Computed values

| crystal | symmetry | functional | result |
|---|---|---|---|
| PdRh2Sn4 | C2/m | r2SCAN | volume-normalized absorption cross section of a small nanosphere in water (400–700 nm) 15 μm²/μm³; volume-normalized absorption cross section of a small nanosphere in water (700–1350 nm) 4.5 μm²/μm³ |
| Ge8SeTe7 | R3m | r2SCAN+rVV10 | tellurium 5p band centre (filled states only, valence band top at zero) -3.26 eV; number of electrons in occupied 4p states per Se atom 4.3; selenium 4p band centre (filled states only, valence band top at zero) -3.63 eV |
| Br4Rb3Tl | I4/mmm | r2SCAN+rVV10 | number of electrons in occupied 4p states per Rb atom 6.0; rubidium 4p band centre (filled states only, valence band top at zero) -9.66 eV; number of electrons in occupied 6s states per Tl atom 2.0; thallium 6s band centre (filled states only, valence band top at zero) -3.67 eV; number of electrons in occupied 6p states per Tl atom 0.8; number of electrons in occupied 4p states per Br atom 5.7 |
| Cl8Ge3Tl2 | C2/m | r2SCAN+rVV10 | number of electrons in occupied 6s states per Tl atom 2.0; thallium 6s band centre (filled states only, valence band top at zero) -3.72 eV; number of electrons in occupied 6p states per Tl atom 0.7; number of electrons in occupied 4s states per Ge atom 1.9; germanium 4s band centre (filled states only, valence band top at zero) -5.95 eV; number of electrons in occupied 4p states per Ge atom 1.5 |
| In3LaPt3 | P6_3/m | r2SCAN | bare Drude plasma energy 3.06 eV; minimum unscreened plasma energy over polarizations 2.56 eV; energy of the lowest-lying plasmon 11.25 eV; −ε′/ε″ (633 nm) 0.30; solar absorptance of an opaque sample 40 %; visible light transmission (VLT) through a 10 nm film 32 % |
| Al3Cu2MnTi3 | P-62m | r2SCAN | ΔH_f -0.3 eV per atom |
| antiperovskite CFe3Sn | - | r2SCAN | number of electrons in occupied 2p states per C atom 3.6; occupied C 2p band centre relative to E_F -5.48 eV |
| NpAm4O10 | I4/mmm | r2SCAN | number of electrons in occupied 6d states per Np atom 1.4; occupied Np 6d band centre relative to E_F -4.74 eV; number of electrons in occupied 5f states per Np atom 3.7; occupied Np 5f band centre relative to E_F -1.31 eV; number of electrons in occupied 6d states per Am atom 1.2; occupied Am 6d band centre relative to E_F -4.33 eV |
| C9H10O4 | P1 | r2SCAN+rVV10 | elastic constant C44 9.3 GPa; elastic constant C55 22.6 GPa; elastic constant C66 7.0 GPa; elastic constant C14 -1.5 GPa; elastic constant C15 9.9 GPa; elastic constant C16 -0.8 GPa |
| AlAu2BaGa | I-4m2 | r2SCAN | mean atoms-in-molecules (AIM) charge on Ba 1.33 e; mean atoms-in-molecules (AIM) charge on Au -1.61 e; mean atoms-in-molecules (AIM) charge on Ga 0.38 e; mean atoms-in-molecules (AIM) charge on Al 1.52 e |
| La3Pt2RhSn3 | P-62m | r2SCAN | elastic constant C11 155 GPa; elastic constant C12 58.8 GPa; elastic constant C13 79.9 GPa; elastic constant C33 169 GPa; elastic constant C44 52.1 GPa |
| Ga4Rh5Ta | P4/mmm | r2SCAN | number of electrons in occupied 5d states per Ta atom 3.8; occupied Ta 5d band centre relative to E_F -2.62 eV; number of electrons in occupied 4d states per Rh atom 8.4; occupied Rh 4d band centre relative to E_F -3.20 eV; number of electrons in occupied 4s states per Ga atom 1.0; occupied Ga 4s band centre relative to E_F -8.25 eV |